the gas-phase ligand exchange BBr3 + BH3 → BHBr2 + BH2Br | CCSD(T)//ωB97X-D3(BJ) (remark: not checked against measurements; its basis overbinds saddles with such heavy atoms, so the barrier is probably too low) | transition-state enthalpy at 298 K (relative to the separated reactants, singlet path, step 2 of 2) -23.0 kJ/mol
the gas-phase ligand exchange B(CH3)3 + Zn(C2H5)2 → B(CH2CH3)(CH3)2 + Zn(C2H5)(CH3) | ωB97M-V//ωB97X-D3(BJ) (remark: not checked against measurements) | transition-state enthalpy at 298 K (relative to the separated reactants, singlet path, step 1 of 2) 15.1 kJ/mol
gas-phase ligand exchange Co(acac)2 + BH3 → CoH(acac) + BH2OC(CH3)(CHC(CH3)(O)), acac: acetylacetonate | PBE0-D3(BJ)//ωB97X-D3(BJ) (remark: not checked against measurements) | transition-state enthalpy at 298 K (relative to the separated reactants, quartet path, step 2 of 2) 6.2 kJ/mol
formation of Rh(SiH₃)₂(acac) from Rh(acac) and Si₂H₆ via gas-phase oxidative addition, acac: acetylacetonate | ωB97M-V//ωB97X-D3(BJ) (remark: this method missed its lab check on activation energies; a ground state's spin is unsure; one step's saddle wasn't found in DFT) | transition-state enthalpy at 298 K (relative to the separated reactants, singlet path, step 2 of 2) -216.6 kJ/mol
the gas-phase ligand exchange Rh(hfac)(CO)2 + AlH3 → RhH(CO)2 + AlH2(hfac), hfac: hexafluoroacetylacetonate | PW6B95-D3(BJ)//ωB97X-D3(BJ) (remark: not checked against measurements) | transition-state enthalpy at 298 K (relative to the separated reactants, singlet path, step 2 of 2) -125.5 kJ/mol
ligand-exchange pathway from TiBr₄ + BCl₃ to TiBr₃Cl + BBrCl₂ in the gas phase | PBE0-D3(BJ)//ωB97X-D3(BJ) (remark: not checked against measurements) | transition-state enthalpy at 298 K (relative to the separated reactants, singlet path, step 2 of 2) 40.7 kJ/mol
ligand-exchange pathway from MoO₂Br₂ + BCl₃ to MoO₂BrCl + BBrCl₂ in the gas phase | PBE0-D3(BJ)//ωB97X-D3(BJ) (remark: not checked against measurements) | transition-state enthalpy at 298 K (relative to the separated reactants, singlet path, step 2 of 2) 44.9 kJ/mol
gas-phase oxidative addition Rh(EtCp) + H2 → RhH2(EtCp) | ωB97M-V//ωB97X-D3(BJ) (remark: this method missed its lab check on activation energies; DFT didn't confirm the whole path) | transition-state enthalpy at 298 K (relative to the separated reactants, triplet path, step 2 of 2) -21.9 kJ/mol
ligand-exchange pathway from Ga(CH₃)₃ + TiCl₄ to Ga(CH₃)₂Cl + Ti(CH₃)Cl₃ in the gas phase | PBE0-D3(BJ)//ωB97X-D3(BJ) (remark: not checked against measurements; a lower saddle may exist) | transition-state enthalpy at 298 K (relative to the separated reactants, singlet path, step 2 of 2) 6.1 kJ/mol
gas-phase ligand exchange IrCp(CO)2 + AlH3 → IrH(CO)2 + AlH2Cp | r2SCAN-D4//ωB97X-D3(BJ) (remark: not checked against measurements; one step's saddle wasn't found in DFT) | transition-state enthalpy at 298 K (relative to the separated reactants, singlet path, step 1 of 2) 26.5 kJ/mol
the gas-phase oxidative addition Rh(acac)(CO) + CH4 → RhH(acac)(CH3)(CO), acac: acetylacetonate | PBE0-D3(BJ)//ωB97X-D3(BJ) (remark: the same calculation in ωB97M-V missed its lab check on activation energies) | transition-state enthalpy at 298 K (relative to the separated reactants, singlet path, step 2 of 2) -27.1 kJ/mol
ligand-exchange pathway from CrO₂Cl₂ + BH₃ to CrH(O)₂Cl + BH₂Cl in the gas phase | PW6B95-D3(BJ)//ωB97X-D3(BJ) (remark: not checked against measurements) | transition-state enthalpy at 298 K (relative to the separated reactants, singlet path, step 1 of 2) -17.6 kJ/mol
gas-phase silylation reaction RhCl(CO)₂ + Si₂Cl₆ → Rh(SiCl₃)(CO)₂ + SiCl₄ | PBE0-D3(BJ)//ωB97X-D3(BJ) (remark: not checked against measurements) | transition-state enthalpy at 298 K (relative to the separated reactants, singlet path, step 2 of 2) -80.9 kJ/mol
the gas-phase ligand exchange TaCl5 + Al(N(CH3)2)3 → Ta(N(CH3)2)Cl4 + Al(N(CH3)2)2Cl | r2SCAN-D4//ωB97X-D3(BJ) (remark: not checked against measurements; a lower saddle may exist) | transition-state enthalpy at 298 K (relative to the separated reactants, singlet path, step 2 of 2) -64.1 kJ/mol
gas-phase addition pathway from MoO₂F₂ + HCHO to Mo(HCOO)(OH)F₂ | PW6B95-D3(BJ)//ωB97X-D3(BJ) (remark: not checked against measurements) | transition-state enthalpy at 298 K (relative to the separated reactants, triplet path, step 1 of 2) 252.3 kJ/mol
ligand-exchange pathway from MoOCl₄ + AlI₃ to MoOCl₃I + AlClI₂ in the gas phase | PW6B95-D3(BJ)//ωB97X-D3(BJ) (remark: not checked against measurements; the saddle lies below the separated products; part of the path wasn't followed, so the barrier may be higher) | transition-state enthalpy at 298 K (relative to the separated reactants, singlet path) -50.1 kJ/mol
the gas-phase ligand exchange MoF6 + TiCl4 → MoClF5 + TiCl3F | PBE0-D3(BJ)//ωB97X-D3(BJ) (remark: not checked against measurements) | transition-state enthalpy at 298 K (relative to the separated reactants, singlet path, step 2 of 2) 48.0 kJ/mol
the gas-phase oxidative addition RhCl(CO)2 + H2 → RhH2Cl(CO)2 | PBE0-D3(BJ)//ωB97X-D3(BJ) (remark: the same calculation in ωB97M-V missed its lab check on activation energies) | transition-state enthalpy at 298 K (relative to the separated reactants, singlet path, step 2 of 2) -30.6 kJ/mol
ligand-exchange pathway from WF₆ + BH₃ to WHF₅ + BH₂F in the gas phase | CCSD(T)//ωB97X-D3(BJ) (ωB97X-V for some structures) (remark: not checked against measurements; its basis overbinds saddles with such heavy atoms, so the barrier is probably too low) | transition-state enthalpy at 298 K (relative to the separated reactants, singlet path, step 2 of 2) 18.4 kJ/mol
Co(CH₂CHCH₂)(CO)₂ + H₂ → CoH₂(CH₂CHCH₂)(CO)₂ (gas phase, oxidative addition) | ωB97M-V//ωB97X-D3(BJ) (remark: this method missed its lab check on activation energies) | transition-state enthalpy at 298 K (relative to the separated reactants, singlet path, step 1 of 2) 2.2 kJ/mol
the gas-phase ligand exchange HfF4 + SiH2Cl2 → HfHF3 + SiHCl2F | ωB97M-V//ωB97X-D3(BJ) (remark: not checked against measurements) | transition-state enthalpy at 298 K (relative to the separated reactants, singlet path, step 1 of 2) 61.8 kJ/mol
gas-phase oxidative addition Rh(MeCp) + Si2H6 → Rh(MeCp)(SiH3)2 | PW6B95-D3(BJ)//ωB97X-D3(BJ) (remark: the same calculation in ωB97M-V missed its lab check on activation energies) | transition-state enthalpy at 298 K (relative to the separated reactants, triplet path, step 2 of 2) -144.7 kJ/mol
PtF₅ + CH₃F abstraction channel of the gas-phase PtF₆ + CH₃ reaction | ωB97M-V//ωB97X-D3(BJ) (remark: this method missed its lab check on activation energies; spin-contaminated; part of the path wasn't followed, so the barrier may be higher; strong spin-orbit coupling is left out) | transition-state enthalpy at 298 K (relative to the separated reactants, doublet path) 1.1 kJ/mol
gas-phase addition pathway from MoO₂Br₂ + HCHO to Mo(HCOO)(OH)Br₂ | PBE0-D3(BJ)//ωB97X-D3(BJ) (remark: not checked against measurements) | transition-state enthalpy at 298 K (relative to the separated reactants, singlet path, step 1 of 2) 64.4 kJ/mol